First-principles data

| crystal | case | method | remark | result |
|---|---|---|---|---|
| 0.5 ML O(3-fold hollow)/Mo(110)-(2×1) | C atom (in C4H10AlO; bonded to 3 H and Al) of reacted AlMe2(OiPr) (split into C4H10AlO (on Mo and O) and CH3 (on Mo)), coverage = 0.89/nm2 | PBEsol ΔSCF on r2SCAN+rVV10 geometries | not checked against measurements; other products may be lower; the hole is probably overscreened in this small cell | core-level C 1s binding-energy shift (relative to C bonded to 3 H and Al in gaseous AlMe2(OiPr), after adding the adsorbate-free surface's work function) -0.15 eV |
| a-Al2O3 (7.2 OH/nm²) | C atom (bonded to 3 H and C; one of 2 alike) of intact adsorbed iPrOH, coverage = 0.90/nm2 | HSE06 ΔSCF on r2SCAN+rVV10 geometries | not checked against measurements; one small patch, and a learned potential made the glass; the surface is metastable, as it has a lower form | core-level C 1s binding-energy shift (relative to C bonded to 3 H and C in gaseous iPrOH, a mean over 2 such atoms) 0.08 eV |